Calculated properties

formula & symmetry & theory & reflectivity at 450 nm [%] & reflectivity at 550 nm [%] & reflectivity at 633 nm [%] & reflectivity at 650 nm [%] \\
\hline
cubic ScH3 (scandium trihydride) & Fm-3m, No. 225 & r2SCAN & 49 & 50 & 51 & 52 \\
tetragonal La2MgPd3As4 & P-4m2, No. 115 & r2SCAN & 45 & 45 & 44 & 43 \\
cubic Ni3Ga4 & Ia-3d, No. 230 & r2SCAN & 44 & 45 & 51 & 53 \\
type-II clathrate Na3Si17 & - & r2SCAN & 39 & 31 & 24 & 22 \\
AgAu2Cd4 & R-3m & r2SCAN & 57 & 75 & 87 & 88 \\
rhombohedral Sr2CaPd6Pt3 & R-3m, No. 166 & r2SCAN & 53 & 57 & 59 & 59 \\
rhombohedral Sc3Se4 & R-3m, No. 166 & r2SCAN+rVV10 & 32 & 27 & 25 & 24 \\
tetragonal Ca2Cu3GaAl4 & P-4m2, No. 115 & r2SCAN & 51 & 59 & 63 & 63 \\
Mg7In2Al2 & C2/m & r2SCAN & 87 & 87 & 87 & 87 \\
cubic HfGa12 & Im-3, No. 204 & r2SCAN & 80 & 80 & 81 & 81 \\
orthorhombic BaPdP2 & Cmcm, No. 63 & r2SCAN & 32 & 41 & 52 & 53 \\
tetragonal Sr2Pd3ZnAs4 & P-4m2, No. 115 & r2SCAN & 29 & 34 & 47 & 50 \\